Simulation summary

At the GGA-PBEsol level, MoNb6Pd [I4/mmm, no. 139] (-0.5% biaxial strain in the (110) plane) shows a density of states within about 0.2 eV of the Fermi level of 0.773 states/eV per atom, an energy relative to the unstrained cell of 0.857 meV/atom and a mean in-plane stress, positive in tension of -1.322 GPa.
According to GGA-PBEsol, PdPt2Sb2 [R-3m, no. 166] (+1% uniaxial strain along [11-20]) has a density of states within about 0.2 eV of the Fermi level of 0.367 states/eV per atom, an energy relative to the unstrained cell of 0.362 meV/atom and a uniaxial stress, positive in tension of 0.588 GPa.
According to HSE, CoIn2 [Fm-3m, no. 225] (on the lattice of PdIn2) has a density of states within about 0.2 eV of the Fermi level of 0.442 states/eV per atom, a spin polarisation near the Fermi level of -28.45 % and a largest spin moment on one atom of 2.103 μB.
According to r²SCAN, Fe3Sn2 [R-3m, no. 166] (+3% uniaxial strain along [0001]) has a density of states within about 0.2 eV of the Fermi level of 0.537 states/eV per atom, a spin polarisation near the Fermi level of -21.84 % and a largest spin moment on one atom of 2.516 μB. When unstrained Fe3Sn2 (rhombohedral, R-3m) is measured, the ordered moment is 2.02 μB (for Fe, 4.2 K).
At the GGA-PBEsol level, Al5Ir2Ta [I4/mmm, no. 139] (on the lattice of TaCo2Al5) shows a density of states within about 0.2 eV of the Fermi level of 0.143 states/eV per atom, a shear modulus (Hill average) of 139.8 GPa, a Young's modulus (Hill average) of 353.6 GPa, an elastic constant C11 of 423.6 GPa, an elastic constant C12 of 183.6 GPa and an elastic constant C13 of 175.1 GPa.
According to GGA-PBEsol, CuMg2O6Rh [R3, no. 146] (+1% uniaxial strain along [11-20]) (remark: doubtful: the average over energy may be far from the value at the Fermi level itself, and can even change the other way) has a density of states within about 0.2 eV of the Fermi level of 0.660 states/eV per atom.
At the HSE level, AgBiCu [I4/mmm, no. 139] shows a density of states within about 0.2 eV of the Fermi level of 0.361 states/eV per atom.
At the WC level, C2SeSnTa4 [P-6m2, no. 187] shows a density of states within about 0.2 eV of the Fermi level of 0.376 states/eV per atom.
According to r2SCAN+rVV10, CuMn2Se4 [C2/m] has a density of states within about 0.2 eV of the Fermi level of 0.377 states/eV per atom, a spin polarisation near the Fermi level of 92.25 % and a largest spin moment on one atom of 3.885 μB.
At the GGA-PBEsol level, SnTe (tin(II) telluride) [P63/mmc, no. 194] shows a density of states within about 0.2 eV of the Fermi level of 0.199 states/eV per atom, a mean Fermi velocity of 6.677 10⁵ m/s, a shear modulus (Hill average) of 20.21 GPa, a Young's modulus (Hill average) of 52.59 GPa, an elastic constant C11 of 54.08 GPa and an elastic constant C12 of 29.48 GPa. In the lab, SnTe (Fm-3m) shows a shear modulus of 19.7 GPa (ultrasonic pulse echo) and a Young's modulus of 51.2 GPa (ultrasonic pulse echo).
According to r²SCAN, Ag3Ni2 [Immm, no. 71] (on the lattice of Ni2Cu3) has a density of states within about 0.2 eV of the Fermi level of 0.716 states/eV per atom, a shear modulus (Hill average) of 102.2 GPa, a Young's modulus (Hill average) of 286.8 GPa, a Poisson's ratio (Hill average) of 0.404, a longitudinal speed of sound in a polycrystal of 6.892 km/s and a transverse speed of sound in a polycrystal of 2.772 km/s.
At the GGA-PBEsol level, AlCuPt2 [Cmmm, no. 65] shows a density of states within about 0.2 eV of the Fermi level of 0.295 states/eV per atom, a mean Fermi velocity of 7.626 10⁵ m/s, a shear modulus (Hill average) of 83.68 GPa, a Young's modulus (Hill average) of 222.7 GPa, an energy relative to the P4/mmm structure of 48.43 meV/atom and a Poisson's ratio (Hill average) of 0.331.
At the vdW-DF-cx level, beta-molybdenum digermanide (-1.5% uniaxial strain along [100]) shows a density of states within about 0.2 eV of the Fermi level of 0.260 states/eV per atom, a mean Fermi velocity of 3.963 10⁵ m/s, an energy relative to the unstrained cell of 2.895 meV/atom and a uniaxial stress, positive in tension of -4.072 GPa.
According to GGA-PBEsol, Ir5Ni [Amm2, no. 38] (at 8 GPa) has a density of states within about 0.2 eV of the Fermi level of 1.291 states/eV per atom.
According to r²SCAN, B20 AlPt [P213, no. 198] has a density of states within about 0.2 eV of the Fermi level of 0.192 states/eV per atom.
According to PBEsol+SOC, Ge3U [Pm-3m, no. 221] has a density of states within about 0.2 eV of the Fermi level of 1.193 states/eV per atom.